Calculations on an In atom (neighbours O at 2.11, 2.14, 2.29, 2.31 and 2.35 Å; H at 1.80 Å; nearest metal Ga at 3.19 Å; 1.8 Å from the defect) at two interstitial H from a split H2 (charge 0; as one H on metal and a hydroxyl; the metals nearest to either H are In at 1.8 Å, Ga at 2.3 Å, In at 2.7 Å, In at 2.7 Å and In at 2.8 Å) in amorphous In-Ga oxide (In:Ga = 1:1) with LAK on r2SCAN geometries (remark: such values missed their lab check, which had only other elements; a learned potential made the glass) yield a quadrupole coupling C_Q of ¹¹⁵In of -289 MHz and a field-gradient asymmetry η of 0.61.
With HSE06 on r2SCAN geometries, we obtain for an In atom (bonded to 6 O at 2.10 to 2.25 Å) in amorphous multicomponent oxide with In, Ga and Zn cations in a mole ratio of 3:2:1 (defect-free, quenched sample 4) (remark: such values missed their lab check, which had only other elements; a learned potential made the glass) a quadrupole coupling C_Q of ¹¹⁵In of -179 MHz.
Calculations on an In atom (bonded to 6 O; to 5 O without the defect; 3.27 Å from the defect) at interstitial H (charge -1; as H on metal; nearest metals Ga at 1.6 Å, In at 2.4 Å, In at 3.1 Å, In at 3.3 Å and Ga at 3.6 Å) in amorphous In-Ga oxide (In:Ga = 3:1) with HSE06 on r2SCAN geometries (remark: such values missed their lab check, which had only other elements; a learned potential made the glass; usually not the lowest form at this charge; includes a lasting rearrangement of the glass) yield a quadrupole coupling C_Q of ¹¹⁵In of 293 MHz.
Calculations on an In atom (bonded to 4 O; 2.80 Å from the defect) at interstitial H (charge +1; as a hydroxyl; nearest metals Zn at 2.4 Å, In at 2.6 Å, In at 2.8 Å, In at 2.8 Å and In at 3.4 Å) in a-In-Zn-O (cation ratio In:Zn = 2:1) with LAK on r2SCAN geometries (remark: such values missed their lab check, which had only other elements; a learned potential made the glass; includes a lasting rearrangement of the glass) yield a quadrupole coupling C_Q of ¹¹⁵In of -286 MHz.
Calculations on an In atom (bonded to 5 O; 3.98 Å from the defect) at an O vacancy holding one H (charge -1; as H on metal; the missing O was bonded to 3 In; nearest metals In at 1.7 Å, In at 2.0 Å, In at 2.3 Å, In at 2.9 Å and Zn at 3.4 Å) in amorphous In-Zn oxide (In:Zn = 5:1) with HSE06 on r2SCAN geometries (remark: such values missed their lab check, which had only other elements; a learned potential made the glass; the structure isn't a minimum in HSE06; it may ionize in a larger cell; metals trap two of the electrons, and in HSE06 such forms are almost never as stable as charge +1) yield a quadrupole coupling C_Q of ¹¹⁵In of -141 MHz.
With HSE06 on r2SCAN geometries, we obtain for an In atom (with a share of the trapped electrons; neighbours O at 2.08, 2.11 and 2.18 Å; nearest metal Ga at 2.71 Å; 1.66 Å from the defect) at an O vacancy (charge 0; the missing O was bonded to 2 In and 1 Ga; nearest metals Ga at 1.5 Å, In at 1.7 Å, In at 2.5 Å, Ga at 2.8 Å and Zn at 3.1 Å) in amorphous multicomponent oxide with In, Ga and Zn cations in a mole ratio of 2:3:1 (remark: such values missed their lab check, which had only other elements; a learned potential made the glass) a quadrupole coupling C_Q of ¹¹⁵In of -407 MHz and a field-gradient asymmetry η of 0.34.
Calculations on an In atom (bonded to 5 O; 3.35 Å from the defect) at an O vacancy (charge 0; the missing O was bonded to 2 In and 1 Ga; nearest metals In at 1.4 Å, Ga at 1.8 Å, In at 2.9 Å, In at 3.3 Å and Zn at 3.5 Å) in amorphous multicomponent oxide with In, Ga and Zn cations in a mole ratio of 3:1:1 with r2SCAN meta-GGA (remark: such values missed their lab check, which had only other elements; a learned potential made the glass; includes a lasting rearrangement of the glass) yield a quadrupole coupling C_Q of ¹¹⁵In of 135 MHz and a field-gradient asymmetry η of 0.81.
Calculations on an In atom (bonded to 5 O; to 6 O without the defect; 2.29 Å from the defect) at an O vacancy holding one H (charge +1; as H on metal; the missing O was bonded to 2 In and 2 Zn; nearest metals Zn at 2.0 Å, In at 2.3 Å, In at 2.3 Å, Zn at 3.0 Å and Zn at 3.1 Å) in amorphous In-Ga-Zn oxide (In:Ga:Zn = 2:1:3) with r2SCAN meta-GGA (remark: such values missed their lab check, which had only other elements; a learned potential made the glass) yield a quadrupole coupling C_Q of ¹¹⁵In of -148 MHz and a field-gradient asymmetry η of 0.85.
With HSE06 on r2SCAN geometries, we obtain for an In atom (bonded to 5 O; to 6 O without the defect; 2.45 Å from the defect) at an O vacancy (charge +2; the missing O was bonded to 2 In and 2 Zn; nearest metals Zn at 2.3 Å, Zn at 2.4 Å, In at 2.5 Å, In at 2.6 Å and Zn at 2.9 Å) in a-In-Zn-O (cation ratio In:Zn = 1:3) (remark: such values missed their lab check, which had only other elements; a learned potential made the glass) a quadrupole coupling C_Q of ¹¹⁵In of -226 MHz.
With r2SCAN meta-GGA, we obtain for an In atom (bonded to 5 O and 1 H; to 6 O without the defect; 1.91 Å from the defect) at an O vacancy holding one H (charge -1; as H on metal; the missing O was bonded to 2 In and 2 Zn; nearest metals Zn at 1.9 Å, In at 2.1 Å, Zn at 2.7 Å, In at 3.0 Å and Ga at 3.2 Å) in amorphous multicomponent oxide with In, Ga and Zn cations in a mole ratio of 1:1:2 (remark: such values missed their lab check, which had only other elements; a learned potential made the glass; metals trap two of the electrons, and in HSE06 such forms are almost never as stable as charge +1) a quadrupole coupling C_Q of ¹¹⁵In of -175 MHz and a field-gradient asymmetry η of 0.41.
Calculations on an In atom (with a share of the trapped electrons; neighbours O at 2.13, 2.16, 2.24 and 2.28 Å; nearest metal Zn at 2.85 Å; 1.81 Å from the defect) at an O vacancy (charge 0; the missing O was bonded to 3 In and 1 Zn; nearest metals In at 1.8 Å, Zn at 2.1 Å, In at 2.3 Å, In at 2.3 Å and Ga at 3.3 Å) in amorphous multicomponent oxide with In, Ga and Zn cations in a mole ratio of 2:1:1 with LAK on r2SCAN geometries (remark: such values missed their lab check, which had only other elements; a learned potential made the glass) yield a quadrupole coupling C_Q of ¹¹⁵In of -357 MHz and a field-gradient asymmetry η of 0.41.
With HSE06 on r2SCAN geometries, we obtain for an In atom (bonded to 5 O at 2.04 to 2.19 Å) in amorphous In-Ga oxide (In:Ga = 1:5) (defect-free, quenched sample 5) (remark: such values missed their lab check, which had only other elements; a learned potential made the glass) a quadrupole coupling C_Q of ¹¹⁵In of -178 MHz.
Calculations on an In atom (bonded to 6 O at 2.08 to 2.36 Å) in amorphous In-Zn oxide (In:Zn = 1:5) (defect-free, quenched sample 5) with HSE06 on r2SCAN geometries (remark: such values missed their lab check, which had only other elements; a learned potential made the glass) yield a quadrupole coupling C_Q of ¹¹⁵In of 197 MHz.
With HSE06 on r2SCAN geometries, we obtain for an In atom (bonded to 5 O; 3.57 Å from the defect) at an O vacancy (charge +2; the missing O was bonded to 1 In and 3 Zn; nearest metals Zn at 2.3 Å, In at 2.4 Å, Zn at 2.8 Å, Zn at 2.9 Å and Zn at 3.0 Å) in amorphous In-Zn oxide (In:Zn = 1:2) (remark: such values missed their lab check, which had only other elements; a learned potential made the glass) a quadrupole coupling C_Q of ¹¹⁵In of 255 MHz.
With HSE06 on r2SCAN geometries, we obtain for an In atom (bonded to 5 O; to 6 O without the defect; 2.68 Å from the defect) at an O vacancy holding one H (charge +1; as H on metal; the missing O was bonded to 3 In and 1 Ga; nearest metals Ga at 1.9 Å, In at 2.1 Å, In at 2.3 Å, In at 2.7 Å and In at 3.6 Å) in a-In-Ga-O (cation ratio In:Ga = 1:2) (remark: such values missed their lab check, which had only other elements; a learned potential made the glass) a quadrupole coupling C_Q of ¹¹⁵In of 219 MHz.
With LAK on r2SCAN geometries, we obtain for an In atom (bonded to 5 O; 3.49 Å from the defect) at an O vacancy with one H 4.2 Å away (charge +1; as H on metal; the missing O was bonded to 3 In and 1 Zn; the metals nearest to the vacant site are In at 2.0 Å, In at 2.3 Å, In at 2.5 Å, Zn at 2.6 Å and Zn at 2.6 Å) in amorphous In-Zn oxide (In:Zn = 1:1) (remark: such values missed their lab check, which had only other elements; a learned potential made the glass) a quadrupole coupling C_Q of ¹¹⁵In of -161 MHz.
With LAK on r2SCAN geometries, we obtain for an In atom (bonded to 6 O; 2.99 Å from the defect) at interstitial H (charge -1; as H on metal; nearest metals Zn at 1.6 Å, In at 2.4 Å, Ga at 2.9 Å, In at 3.0 Å and In at 3.0 Å) in amorphous multicomponent oxide with In, Ga and Zn cations in a mole ratio of 4:1:1 (remark: such values missed their lab check, which had only other elements; a learned potential made the glass; usually not the lowest form at this charge) a quadrupole coupling C_Q of ¹¹⁵In of -67 MHz.
Calculations on an In atom (bonded to 6 O; to 5 O without the defect; 2.68 Å from the defect) at interstitial H (charge +1; as a hydroxyl; nearest metals Ga at 2.5 Å, Ga at 2.5 Å, Zn at 2.6 Å, In at 2.7 Å and In at 2.7 Å) in amorphous In-Ga-Zn oxide (In:Ga:Zn = 2:1:2) with r2SCAN meta-GGA (remark: such values missed their lab check, which had only other elements; a learned potential made the glass; includes a lasting rearrangement of the glass) yield a quadrupole coupling C_Q of ¹¹⁵In of 177 MHz and a field-gradient asymmetry η of 0.61.
With r2SCAN meta-GGA, we obtain for an In atom (bonded to 6 O at 2.06 to 2.26 Å) in a-In-Ga-O (cation ratio In:Ga = 2:1) (defect-free, quenched sample 3) (remark: such values missed their lab check, which had only other elements; a learned potential made the glass) a quadrupole coupling C_Q of ¹¹⁵In of -188 MHz and a field-gradient asymmetry η of 0.34.
With HSE06 on r2SCAN geometries, we obtain for an In atom (bonded to 5 O; 2.71 Å from the defect) at interstitial H (charge -1; as a hydroxyl; nearest metals In at 2.4 Å, In at 2.5 Å, In at 2.7 Å, In at 2.9 Å and Ga at 3.2 Å) in amorphous multicomponent oxide with In, Ga and Zn cations in a mole ratio of 10:1:1 (remark: such values missed their lab check, which had only other elements; a learned potential made the glass; it may ionize in a larger cell; metals trap two of the electrons, and in HSE06 such forms are almost never as stable as charge +1; includes a lasting rearrangement of the glass) a quadrupole coupling C_Q of ¹¹⁵In of 400 MHz.
Calculations on an In atom (bonded to 5 O; 3.26 Å from the defect) at an O vacancy (charge +2; the missing O was bonded to 2 Ga and 1 Zn; nearest metals Ga at 1.8 Å, Zn at 1.9 Å, Ga at 2.7 Å, In at 3.1 Å and Zn at 3.1 Å) in amorphous multicomponent oxide with In, Ga and Zn cations in a mole ratio of 1:3:6 with r2SCAN meta-GGA (remark: such values missed their lab check, which had only other elements; a learned potential made the glass) yield a quadrupole coupling C_Q of ¹¹⁵In of -171 MHz and a field-gradient asymmetry η of 0.80.
With HSE06 on r2SCAN geometries, we obtain for an In atom (bonded to 6 O; 3.69 Å from the defect) at an O vacancy (charge 0; the missing O was bonded to 1 In, 2 Ga and 1 Zn; nearest metals Ga at 1.5 Å, Zn at 1.7 Å, Ga at 2.3 Å, In at 2.3 Å and Ga at 3.5 Å) in amorphous multicomponent oxide with In, Ga and Zn cations in a mole ratio of 1:4:1 (remark: such values missed their lab check, which had only other elements; a learned potential made the glass) a quadrupole coupling C_Q of ¹¹⁵In of -320 MHz.
Calculations on an In atom (bonded to 5 O; 3.99 Å from the defect) at an O vacancy (charge 0; the missing O was bonded to 4 In; nearest metals In at 1.7 Å, In at 2.2 Å, In at 2.3 Å, In at 2.6 Å and In at 3.8 Å) in amorphous-phase In$_2$O$_3$ with r2SCAN meta-GGA (remark: such values missed their lab check, which had only other elements; a learned potential made the glass; it may ionize in a larger cell; includes a lasting rearrangement of the glass) yield a quadrupole coupling C_Q of ¹¹⁵In of -175 MHz and a field-gradient asymmetry η of 0.66.
Calculations on an In atom (bonded to 6 O; 3.92 Å from the defect) (the lower in coupling of 2 such) at interstitial H (charge -1; as H on metal; nearest metals Zn at 1.7 Å, In at 1.9 Å, In at 2.2 Å, In at 2.8 Å and In at 3.2 Å) in amorphous multicomponent oxide with In, Ga and Zn cations in a mole ratio of 3:1:2 with HSE06 on r2SCAN geometries (remark: such values missed their lab check, which had only other elements; a learned potential made the glass; usually not the lowest form at this charge) yield a quadrupole coupling C_Q of ¹¹⁵In of -311 MHz.